DFT (r2SCAN) predicts that WMn₂Se₄ (P1) has an average Bader volume of W of 15.3 Å³, an average Bader volume of Mn of 10.9 Å³ and an average Bader volume of Se of 29.0 Å³.